Calculations on Ag4Zn2TiGeSe8 (space group C2, No. 5) with AM05 yield a calculated lowest direct band-gap energy E_dir of 0.906 eV. Calculations on Sr2CaSn3O9 (space group Pm, No. 6) with r2SCAN+D3(BJ) yield a calculated lowest direct band-gap energy E_dir of 2.889 eV. Calculations on Cd3Zn3Se5Te (space group P3m1) (+1.6% biaxial strain in the (0001) plane) with HSE06 hybrid DFT yield a calculated lowest direct band-gap energy E_dir of 1.379 eV, a strain energy Es of 3.628 meV/atom and an average in-plane stress (tensile positive) of 1.466 GPa. With rMS-RPBEl, we obtain for Cd3Al2P4 (space group C2/c, No. 15) a calculated lowest direct band-gap energy E_dir of 1.405 eV. With DD-PBE0, we obtain for BeCaO2 (space group I-42d, No. 122) (+1.5% biaxial strain in the (001) plane) a calculated lowest direct band-gap energy E_dir of 7.459 eV and a median ħω of optical transitions of 12.62 eV. With HSE06+D3(BJ), we obtain for Hf2SnS4Se2 (space group P-3m1, No. 164) a calculated lowest direct band-gap energy E_dir of 1.744 eV. With HSE06 hybrid DFT, we obtain for In2PdHg2Cl8 (space group C2/m, No. 12) a calculated lowest direct band-gap energy E_dir of 2.386 eV. Calculations on Mg2SnSe4 (space group Fd-3m) (+0.8% biaxial strain in the (001) plane) with MN15 yield a calculated lowest direct band-gap energy E_dir of 2.010 eV.